Simulation summary

With HSE06@PBE, we obtain for cubic perovskite rubidium cadmium fluoride a calculated widest band gap in the vicinity of the Fermi level of 5.083 eV and a calculated gap between the highest occupied and lowest unoccupied levels of 5.083 eV. With PBE+D3(BJ), we obtain for Ga₂SSe (#187) an enthalpy of formation of -0.6 eV atom⁻¹. With PBE+D3, we obtain for the (101) surface of CdIn2Se4 (I-42m) (15.5 Å film) a calculated Eg of 0.9 eV. Experiment gives bulk CdIn2Se4 (α, P-42m) a band gap of 1.55 eV (indirect, photoconductivity). Calculations on a v_Ba⁰ center in barium zirconate (#140) (30-atom host supercell) with PBE yield a total magnetic moment per cell of 1.998 μB and a largest on-site spin moment of 0.131 μB. With MACE-MPA-0+D3(BJ) (machine-learned potential), we obtain for HfZrSi₂O₈ (#119) a ΔH_mix relative to HfSiO₄ (I41/amd) and ZrSiO₄ (I41/amd) of 0.394 meV/atom. Calculations on Sr₂ZrRuO₆ (#87) with MS2 yield a density of states N(E) averaged over approximately EF ± 0.4 eV of 0.251 states/eV per atom, a spin polarization near the Fermi level of -97.37 % and a largest on-site spin moment of 1.417 μB. With LDA, we obtain for Pt2CoNiGa3Al3 (Pm) a density of states N(E) averaged over approximately EF ± 0.4 eV of 0.316 states/eV per atom and a ΔH_mix relative to Pt₂Ni₂Ga₃Al₃ (Pm) and Pt₂Co₂Ga₃Al₃ (Pm) of -5.135 meV/atom. With PBEsol, we obtain for NaInSe₂(11-20) surface (#166) (slab thickness = 7.9 Å) a calculated Eg of 1.8 eV. With PBEsol+U, we obtain for an Oᵢ⁰ center in Ba₂MnO₃ (#15) (24-atom host supercell) (remark: not the ground state) a total magnetic moment per cell of 18 μB and a largest on-site spin moment of 4.532 μB. Calculations on fcc rhodium metal(110) surface (slab thickness = 6.7 Å) with PBEsol yield a surface energy γ of 2.8 J m-2. With HSE06, we obtain for a P_Si center (site 2 of 4) in silicon (#217) (doped with 4.35% phosphorus) a calculated widest band gap in the vicinity of the Fermi level of 1.692 eV and a calculated gap between the highest occupied and lowest unoccupied levels of 0.000 eV. In the lab, undoped Si (cubic, Fd-3m) shows a band gap of 1.11 eV. With HSEsol, we obtain for the (0001) surface of alpha-quartz GeO2 (P3221) (9.5 Å film) an EA of 4.2 eV.